Hf2Ge [I4/mcm, tetragonal] | GGA-PBEsol | formation energy from the elements: -0.7 eV atom⁻¹
spinel Sn3N4 [Fd-3m] | RPA@r²SCAN | formation energy from the elements: 0.1 eV atom⁻¹
InGaSb2 [Pmc2_1, orthorhombic] | r²SCAN+SOC (remark: doubtful: it includes the strain energy of another functional's geometry) | formation energy from the elements: -0.2 eV atom⁻¹
Lu2Sc2Cu4O4Se3S [I4mm, tetragonal] | GGA-PBEsol | formation energy from the elements: -1.9 eV atom⁻¹